Calculated properties

At the r2SCAN level, an O atom (bonded to 2 In, 1 Ga and 1 Zn; 3.83 Å from the defect) at interstitial H (charge +1; as a hydroxyl; nearest metals In at 2.6 Å, Zn at 2.6 Å, In at 2.6 Å, Ga at 2.7 Å and Zn at 2.9 Å) in a-InGaZnO4 (cooling rate 3 K/ps) (remark: not checked against measurements; a learned potential made the glass; includes a lasting rearrangement of the glass; without the cell's charged background, about 0.2 eV higher per unit of positive charge; with the core hole its sign may differ) shows an initial-state O 1s binding-energy shift (relative to its element's mean in the defect-free film) of 0.64 eV and an initial-state O 1s binding-energy shift (relative to the same atom without the defect) of 0.08 eV.